W-doped Σ3 (112)[1-10] symmetric tilt grain boundary of fcc Ir, X_Ir substitutional at the GB, distance to GB plane 0.5 Å, one X atom per 0.72 nm² by r2SCAN (remark: this method missed its lab check) => segregation energy relative to a substitutional site in bulk Ir (negative = favorable segregation) 0.35 eV